Simulation summary

Compound; Symmetry; Case; Functional; Remark; Result
anatase TiO2; I41/amd; F on O's site next to interstitial H, charge +2, atom: F with 3 Ti at 2.07 to 2.22 Å and 2 O at 2.48 Å, part of the defect; HSE06 ΔSCF on r2SCAN geometries; such values missed their lab check, which had only other elements; F 1s core-level shift with respect to F_O in the +1 charge state 0.02 eV
OH-terminated amorphous InGaZnO4 (6.9 OH nm⁻²); -; "F atom (in F5W; bonded to W, and to Ga of the surface) of the adsorbed product of the step O-H* + WF6 → O-WF5* + HF, coverage 0.86 × 10¹⁴ cm⁻²"; r2SCAN ΔSCF on r2SCAN+rVV10 geometries; "not checked against measurements; one small patch, and a learned potential made the glass; the surface is metastable, as it has a lower form; the product may have lower forms"; "ΔE_B(F 1s) relative to W-bonded F in WF6 gas -2.93 eV; initial-state F 1s chemical shift referenced to W-bonded F in the free WF6 molecule -1.80 eV; core-hole screening part of the F 1s CLS relative to F bonded to W in an isolated WF6 molecule -1.13 eV"
bare monoclinic HfO2(001); -; "F atom (in F5W; bonded to W, and to 2 Hf of the surface) of reacted WF6 (split into F5OW (with O from the slab, on Hf) and F (on Hf)), coverage 0.95 per nm²"; r2SCAN ΔSCF on r2SCAN+rVV10 geometries; "not checked against measurements; the surface is metastable, as it has a lower form; other products may be lower"; "ΔE_B(F 1s) relative to W-bonded F in WF6 gas -0.91 eV; initial-state F 1s chemical shift referenced to W-bonded F in the free WF6 molecule 0.31 eV; core-hole screening part of the F 1s CLS relative to F bonded to W in an isolated WF6 molecule -1.22 eV"
bare Co(0001) slab; -; "F atom (bonded to 3 Co of the surface; one of 3 alike) of reacted ClF3 (split into Cl (on Co) and 3 × F (on Co)), coverage 1.19 × 10¹⁴ cm⁻²"; PBEsol ΔSCF on r2SCAN+rVV10 geometries; "not checked against measurements; other products may be lower"; core-level shift (CLS) of F 1s, after addition of the surface's pre-adsorption work function, with respect to the mean over the distinct F atoms bound to Cl in the free ClF3 molecule -4.23 eV
bare RuAl(110); -; "F atom (bonded to Ta, and to Ru of the surface; one of 2 alike) of intact adsorbed TaF5, coverage 1.00 per nm²"; PBEsol ΔSCF on r2SCAN+rVV10 geometries; not checked against measurements; F 1s binding energy plus the adsorbate-free surface's work function, minus the 1s binding energy of F bonded to Ta in gaseous TaF5 at 1.88 Å from its heavy neighbor -3.36 eV
amorphous SiO2 bearing 4.1 silicon-bound CH3 groups per square nanometer; -; "F atom (bonded to Hf; F-Hf 1.94 Å; one of 2 alike) of intact adsorbed HfF4, coverage 0.69 × 10¹⁴ cm⁻²"; r2SCAN ΔSCF on r2SCAN+rVV10 geometries; "not checked against measurements; one small patch, and a learned potential made the glass"; "ΔE_B(F 1s) relative to Hf-bonded F in HfF4 gas -3.30 eV; initial-state F 1s chemical shift referenced to Hf-bonded F in the free HfF4 molecule -2.35 eV; core-hole screening part of the F 1s CLS relative to F bonded to Hf in an isolated HfF4 molecule -0.95 eV"
(2×2)-O/Ru(0001) (0.25 ML, hcp hollow); -; "F atom (bonded to Ta; one of 4 alike) of intact adsorbed TaF5, coverage 0.99 × 10¹⁴ cm⁻²"; PBEsol ΔSCF on r2SCAN+rVV10 geometries; not checked against measurements; F 1s binding energy plus the adsorbate-free surface's work function, minus the 1s binding energy of F bonded to Ta in gaseous TaF5 at 1.84 Å from its heavy neighbor -3.66 eV
amorphous Al2O3 surface at a coverage of 7.2 F atoms per nm²; -; F atom (bonded to Al of the surface) of intact adsorbed NF3, coverage 0.90 × 10¹⁴ cm⁻²; HSE06 ΔSCF on r2SCAN+rVV10 geometries; "not checked against measurements; one small patch, and a learned potential made the glass; the surface is metastable, as it has a lower form; partly dissociated, with a bond stretched by over 18%; at best metastable, as a reacted form is lower; less sure, as electrons probably drifted into a level that the hole pulls down"; ΔE_B(F 1s) relative to N-bonded F in NF3 gas -2.01 eV
bare Cu(111) slab; -; "F atom (bonded to C; one of 4 alike) of intact adsorbed C2F4, coverage 1.14 × 10¹⁴ cm⁻²"; r2SCAN ΔSCF on r2SCAN+rVV10 geometries; not checked against measurements; "F 1s BE shift (after adding the work function of the surface without adsorbates, reference: F attached to C in C2F4 vapor) -4.49 eV; F 1s initial-state shift vs. C-bound F in C2F4(g), adsorbate-free surface work function added -1.45 eV; electronic relaxation part of the work-function-corrected fluorine 1s XPS shift vs. F attached to C in C2F4 vapour (Φ of the adsorbate-free surface added) -3.04 eV"
(2×2) phase of fcc-site O on Ir(111) at 1/4 ML coverage; -; "F atom (in F2S; bonded to S; one of 2 alike) of reacted SF4 (split into F2OS (with O from the slab, on Ir) and 2 × F (on Ir)), coverage 0.98 × 10¹⁴ cm⁻²"; PBEsol ΔSCF on r2SCAN+rVV10 geometries; "not checked against measurements; other products may be lower"; core-level shift (CLS) of F 1s, after addition of the surface's pre-adsorption work function, with respect to the mean over the distinct F atoms bound to S in the free SF4 molecule -2.32 eV
bare, unpassivated (10-10) AlN; -; "F atom (in F4W; bonded to W; F-W 1.87 Å) of reacted WF6 (split into F4W (on Al and N) and 2 × F (on Al)), coverage 1.08 × 10¹⁴ cm⁻²"; PBEsol ΔSCF on r2SCAN+rVV10 geometries; "not checked against measurements; other products may be lower"; ΔE_B(F 1s) relative to W-bonded F in WF6 gas -4.26 eV
sinoite (disilicon dinitride oxide); -; fluorine-fluorine pair (F_O–F_O), charge 0, atom: F with 1 Si at 1.75 Å, part of the defect; r2SCAN ΔSCF; such values missed their lab check, which had only other elements; "F 1s core-level shift with respect to F_O in the +1 charge state -5.08 eV; F 1s BE shift due to initial-state effects, relative to the F-on-O defect at q = +1 -4.70 eV; final-state component of the F 1s CLS (vs. F_O with q = +1) -0.38 eV"
zincblende SiGe; -; phosphorus-fluorine pair (P_Ge–F_i), an ordered alloy, charge 0, atom: F with 1 Si at 1.77 Å, part of the defect; HSE06 ΔSCF on r2SCAN geometries; "such values missed their lab check, which had only other elements; one k-point can split like atoms by about 0.3 eV"; F 1s core-level binding energy shift relative to interstitial F in charge state -1 0.81 eV
monoclinic zirconium(IV) oxide; P2_1/c; fluorine-hydrogen pair (F_O–H_i), charge 0, on the O site with 3 Zr at 2.05 to 2.16 Å, atom: F with 3 Zr at 2.17 to 2.31 Å and 6 O at 2.54 to 2.81 Å, part of the defect; HSE06 ΔSCF on r2SCAN geometries; such values missed their lab check, which had only other elements; F 1s core-level shift with respect to F_O in the +1 charge state -0.56 eV
0.5 ML O(3-fold hollow)/Mo(110)-(2×1); -; "F atom (in F3S; bonded to S; F-S 1.63 Å) of reacted SF6 (split into F3S (on O) and 3 × F (on Mo)), coverage 0.89 × 10¹⁴ cm⁻²"; PBEsol ΔSCF on r2SCAN+rVV10 geometries; "not checked against measurements; other products may be lower"; F 1s BE shift (after adding the work function of the surface without adsorbates, reference: F attached to S in SF6 vapor) -3.38 eV
distorted, bare (100) slab of cubic TaN; -; "F atom (bonded to Ta of the surface; F-surface Ta 1.91 Å; one of 2 alike) of reacted NF3 (split into N (on Ta) and 3 × F (on Ta)), coverage 0.65 × 10¹⁴ cm⁻²"; PBEsol ΔSCF on r2SCAN+rVV10 geometries; "not checked against measurements; the thin slab distorts; the surface is metastable, as it has a lower form; the slab is probably too thin, so it may be 0.4 eV off; other products may be lower"; F 1s BE shift (after adding the work function of the surface without adsorbates, reference: F attached to N in NF3 vapor) -7.16 eV
bare NiAl(110); -; "F atom (bonded to 2 Al of the surface; one of 2 alike) of reacted F2 (split into 2 × F (on Al)), coverage 1.08 per nm²"; RPBE ΔSCF on r2SCAN+rVV10 geometries; "not checked against measurements; other products may be lower"; F 1s XPS chemical shift referenced to F bonded to F in gas-phase F2, with the work function of the surface without adsorbate added -7.17 eV
4H-carborundum; -; fluorine interstitial defect (F_i), 4H polytype, charge -1, atom: F with 3 Si at 1.87 Å and 6 C at 2.26 to 2.29 Å, part of the defect; r2SCAN ΔSCF; such values missed their lab check, which had only other elements; "F 1s core-level shift with respect to F_C in the +1 charge state -2.73 eV; F 1s BE shift due to initial-state effects, relative to the F-on-C defect at q = +1 -2.83 eV; final-state component of the F 1s CLS (vs. F_C with q = +1) 0.10 eV"
Si(111) with CH3 chemisorbed on all top-layer Si atoms, one per atom; -; "F atom (in BF2; bonded to B; one of 2 alike) of reacted BF3 (split into CH3BF2 (with CH3 from the slab, with no bond to the surface) and F (on Si)), coverage 0.87 × 10¹⁴ cm⁻²"; HSE06 ΔSCF on r2SCAN+rVV10 geometries; "not checked against measurements; other products may be lower"; ΔE_B(F 1s) relative to B-bonded F in BF3 gas -3.03 eV
germanium-I; -; fluorine-hydrogen pair (F_i–H_i), at the measured lattice, charge 0, atom: F with 1 Ge at 1.90 Å, part of the defect; r2SCAN ΔSCF; "such values missed their lab check, which had only other elements; one k-point can split like atoms by about 0.3 eV"; "F 1s core-level binding energy shift relative to interstitial F in charge state -1 1.69 eV; F 1s initial-state CLS vs. F_i (q = -1) 1.47 eV; final-state component of the F 1s CLS (vs. F_i with q = -1) 0.22 eV"
wurtzite ZnO; P63mc; F on O's site next to Li on Zn's site, charge 0, atom: F with 3 Zn at 2.11 to 2.14 Å and 1 Li at 2.12 Å, part of the defect; HSE06 ΔSCF on r2SCAN geometries; such values missed their lab check, which had only other elements; F 1s core-level shift with respect to F_O in the +1 charge state -0.54 eV
TiN(111), with a full layer of O in the places of the next N, and H on one O in three; -; "F atom (in HF, which has no bond to the surface; bonded to H; donating an H bond to O) of reacted ClF3 (split into Cl (on Ti), 2 × F (on Ti) and HF (with H from the slab, with no bond to the surface)), coverage 1.08 per nm²"; PBEsol ΔSCF on r2SCAN+rVV10 geometries; "not checked against measurements; an idealized termination; other products may be lower"; core-level shift (CLS) of F 1s, after addition of the surface's pre-adsorption work function, with respect to the mean over the distinct F atoms bound to Cl in the free ClF3 molecule -4.19 eV
bixbyite scandium sesquioxide; -; fluorine-hydrogen pair (F_O–H_i), charge 0, atom: F with 4 Sc at 2.16 to 2.47 Å and 5 O at 2.68 to 2.76 Å, part of the defect; r2SCAN ΔSCF; such values missed their lab check, which had only other elements; "F 1s core-level shift with respect to F_O in the +1 charge state -0.51 eV; F 1s BE shift due to initial-state effects, relative to the F-on-O defect at q = +1 -0.49 eV; final-state component of the F 1s CLS (vs. F_O with q = +1) -0.02 eV"
β-Si3N4 (0001) facet functionalized with NH2 at 6.0/nm² and NH at 6.0/nm²; -; "F atom (in F4H2MoN; bonded to Mo) of the adsorbed product of the step N-MoF5* + NH3 → N-MoF4(NH2)* + HF (earlier: MoF6 binds at N-H and loses F as HF), coverage 0.67 × 10¹⁴ cm⁻²"; r2SCAN ΔSCF on r2SCAN+rVV10 geometries; "not checked against measurements; the product may have lower forms; less sure, as electrons probably drifted into a level that the hole pulls down"; "ΔE_B(F 1s) relative to Mo-bonded F in MoF6 gas -6.20 eV; core-hole screening part of the F 1s CLS relative to F bonded to Mo in an isolated MoF6 molecule -1.11 eV"
wurtzite gallium mononitride; P6_3mc; phosphorus-fluorine pair (P_N–F_i), charge -1, atom: F with 3 Ga at 1.95 to 2.13 Å, 5 N at 2.34 to 2.47 Å and 1 P at 2.37 Å, part of the defect; HSE06 ΔSCF on r2SCAN geometries; such values missed their lab check, which had only other elements; F 1s core-level shift with respect to F_N in the +2 charge state -3.89 eV
adsorbate-free CoSi2(111) cut to expose an intact Si-Co-Si sandwich layer; -; "F atom (bonded to Ti; F-Ti 1.77 Å) of intact adsorbed TiF4, coverage 0.91 × 10¹⁴ cm⁻²"; r2SCAN ΔSCF on r2SCAN+rVV10 geometries; not checked against measurements; "F 1s BE shift (after adding the work function of the surface without adsorbates, reference: F attached to Ti in TiF4 vapor) -3.53 eV; F 1s initial-state shift vs. Ti-bound F in TiF4(g), adsorbate-free surface work function added -0.71 eV; electronic relaxation part of the work-function-corrected fluorine 1s XPS shift vs. F attached to Ti in TiF4 vapour (Φ of the adsorbate-free surface added) -2.82 eV"